BiSc6Se4 (space group Cmcm) / r²SCAN / volume 22 Å3/atom
Zr2Ti6N8Te (space group Cmmm) / r²SCAN / volume 14 Å3/atom